Simulation summary

MACE-MPA-0 (machine-learned potential) predicts that Cr1 Mo1 O6 [Amm2, no. 38] (+1.5% (001) biaxial strain, out-of-plane dimension fixed) has an energy relative to the unstrained structure of 2.819 meV per atom and a half-trace of the in-plane stress tensor (compression negative) of 1.853 GPa.
DFT-PBEsol predicts that tetragonal barium titanate (under biaxial strain of +0.75% in the (100) plane) has an energy relative to the unstrained structure of 1.031 meV per atom and a half-trace of the in-plane stress tensor (compression negative) of 1.704 GPa.
GFN1-xTB (tight binding) predicts that zincblende aluminum phosphide (under biaxial strain of -2.4% in the (110) plane) has an energy relative to the unstrained structure of 11.31 meV per atom and a half-trace of the in-plane stress tensor (compression negative) of -3.584 GPa.
rev-vdW-DF2 predicts that zincblende hafnium carbide (under uniaxial strain of +2.4% in the [111] direction) has an energy relative to the unstrained structure of 4.796 meV per atom and an applied uniaxial stress (σ > 0 for tension) of 4.298 GPa.
DFT-PBE gives ordered Si0.5Sn0.5 [P6_3mc, no. 186] (under biaxial strain of -0.5% in the (0001) plane) an energy relative to the unstrained structure of 0.624 meV per atom.
r2SCAN+D3(BJ) predicts that Ca2H2ClBr [P4mm] (-3% biaxial strain in the (001) plane, other dimensions held) has an energy relative to the unstrained structure of 14.98 meV per atom and a half-trace of the in-plane stress tensor (compression negative) of -4.283 GPa.
SevenNet-0 (machine-learned potential) gives F3 P3 Pb2 Ti2 [Pmmm, no. 47] (under biaxial strain of -1.5% in the (001) plane) an energy relative to the unstrained structure of 3.973 meV per atom and a half-trace of the in-plane stress tensor (compression negative) of -2.506 GPa.
DFT-PBEsol gives zincblende zinc sulfide (under biaxial strain of +0.5% in the (111) plane) an energy relative to the unstrained structure of 0.433 meV per atom and a half-trace of the in-plane stress tensor (compression negative) of 0.727 GPa.
GFN1-xTB (tight binding) predicts that Al3 As2 P1 [P3m1, no. 156] (under biaxial strain of +0.5% in the (0001) plane) has an energy relative to the unstrained structure of 0.473 meV per atom and a half-trace of the in-plane stress tensor (compression negative) of 0.688 GPa.
PET-OMat-S (machine-learned potential) gives Ir1 Mg1 O6 Sr2 [Fm-3m, no. 225] (under biaxial strain of -3.6% in the (001) plane) (remark: not the ground state) an energy relative to the unstrained structure of 29.47 meV per atom and a half-trace of the in-plane stress tensor (compression negative) of -11.13 GPa.
MACE-MPA-0 (machine-learned potential) gives C5 Si3 Ta2 [P3m1, no. 156] (under uniaxial strain of +0.75% in the [0001] direction) an energy relative to the unstrained structure of 0.606 meV per atom and an applied uniaxial stress (σ > 0 for tension) of 2.187 GPa.
CHGNet 0.3.0 (machine-learned potential) predicts that ZrO2 [P42/nmc] (-3.6% biaxial strain in the (001) plane, other dimensions held) has an energy relative to the unstrained structure of 48.81 meV per atom and a half-trace of the in-plane stress tensor (compression negative) of -20.97 GPa.
SevenNet-l3i5 (machine-learned potential) predicts that C4 Nb1 Ti3 [P-43m, no. 215] (under uniaxial strain of -2% in the [110] direction) has an energy relative to the unstrained structure of 2.347 meV per atom and an applied uniaxial stress (σ > 0 for tension) of -2.796 GPa.
SevenNet-0 (machine-learned potential) gives In1 Li3 [Fm-3m, no. 225] (under uniaxial strain of -1.5% in the [110] direction) an energy relative to the unstrained structure of -0.163 meV per atom and an applied uniaxial stress (σ > 0 for tension) of 0.368 GPa.
DFT-PBEsol gives Al1 As2 Ga3 P1 Sb1 [Pm, no. 6] (under biaxial strain of +1.5% in the (001) plane) an energy relative to the unstrained structure of 4.494 meV per atom and a half-trace of the in-plane stress tensor (compression negative) of 2.111 GPa.
DFT-PBE gives N2 Nb1 O1 Sc1 [Cmmm, no. 65] (under uniaxial strain of +2% in the [010] direction) an energy relative to the unstrained structure of 3.140 meV per atom and an applied uniaxial stress (σ > 0 for tension) of 3.199 GPa.
PET-OMAD-S (machine-learned potential) gives potassium tetrafluoroaluminate (KAlF4) [I-4m2, no. 119] (applied [100]–[001] shear of +4.5%) an energy relative to the unstrained structure of 0.710 meV per atom and a shear stress of 0.306 GPa.
DFT-PBEsol gives Al1 In2 P2 Sb1 [Imm2, no. 44] (under biaxial strain of +1.5% in the (100) plane) an energy relative to the unstrained structure of 4.497 meV per atom and a half-trace of the in-plane stress tensor (compression negative) of 1.790 GPa.
SevenNet-0 (machine-learned potential) gives a freestanding sheet of tungsten ditelluride (WTe2) (-1.5% equibiaxial in-plane strain) an energy relative to the unstrained structure of 3.625 meV per atom and an avg. in-plane σ_2D (tension > 0) of -1.099 N/m.
DFT-r2SCAN gives Ag2 Au1 Cu2 In7 [P2, no. 3] (under biaxial strain of -1% in the (001) plane) (remark: doubtful) an energy relative to the unstrained structure of 1.453 meV per atom.
MACE-MPA-0+D3(BJ) (machine-learned potential) gives HfZrTi2O8 [Pm] (+2% biaxial strain in the (001) plane, other dimensions held) an energy relative to the unstrained structure of 13.72 meV per atom and a half-trace of the in-plane stress tensor (compression negative) of 8.905 GPa.
DFT-PBE gives c-boron nitride (under uniaxial strain of +1.2% in the [110] direction) an energy relative to the unstrained structure of 2.321 meV per atom and an applied uniaxial stress (σ > 0 for tension) of 10.14 GPa.
DFT-PBEsol predicts that niobium phosphide (NbP) [I4_1md, no. 109] (under uniaxial strain of +1.6% in the [110] direction) has an energy relative to the unstrained structure of 4.708 meV per atom and an applied uniaxial stress (σ > 0 for tension) of 6.227 GPa.
GFN1-xTB (tight binding) predicts that W2SSe3 [C2/m] (+2% biaxial strain in the (100) plane) has an energy relative to the unstrained structure of 9.271 meV per atom and a half-trace of the in-plane stress tensor (compression negative) of 3.909 GPa.
DFT-PBEsol gives NiCu3Al4 [Pmmm] (+2.4% uniaxial strain along [100]) (remark: doubtful) an energy relative to the unstrained structure of 1.834 meV per atom.
DFT-PBEsol predicts that Cu2ZnSnSe4 [I-42m] (-1.5% biaxial strain in the (100) plane) has an energy relative to the unstrained structure of 2.362 meV per atom and a half-trace of the in-plane stress tensor (compression negative) of -1.092 GPa.
DFT (LDA) gives bismuth cobaltite (BiCoO3) [R3c, no. 161] (+2% (0001) biaxial strain, out-of-plane dimension fixed) an energy relative to the unstrained structure of 12.30 meV per atom and a half-trace of the in-plane stress tensor (compression negative) of 8.588 GPa.
PET-OMAD-S (machine-learned potential) predicts that ordered Mg0.4Zn0.6O [C2/m, no. 12] (applied [010]–[100] shear of +4.5%) has an energy relative to the unstrained structure of 6.796 meV per atom and a shear stress of 5.012 GPa.
CHGNet 0.3.0+D3(BJ) (machine-learned potential) predicts that a freestanding sheet of molybdenum ditelluride (MoTe2) (uniaxial ΔL/L_0 = +1.6% along the in-plane direction orthogonal to a shortest lattice vector) has an energy relative to the unstrained structure of 1.553 meV per atom and a 2D uniaxial stress σ (positive in tension) of 0.855 N/m.
DFT-PBEsol predicts that CsRbSnI6 [F-43m] (+1.5% biaxial strain in the (111) plane, other dimensions held) has an energy relative to the unstrained structure of 1.543 meV per atom and a half-trace of the in-plane stress tensor (compression negative) of 0.368 GPa.
SevenNet-0 (machine-learned potential) gives CsSrBr3 [Pnma] (+3% biaxial strain in the (001) plane, other dimensions held) an energy relative to the unstrained structure of 7.932 meV per atom and a half-trace of the in-plane stress tensor (compression negative) of 0.960 GPa.
PBE+D3(BJ) predicts that Ba2 O1 S1 [R-3m, no. 166] (under biaxial strain of +1% in the (0001) plane) has an energy relative to the unstrained structure of 1.612 meV per atom and a half-trace of the in-plane stress tensor (compression negative) of 0.944 GPa.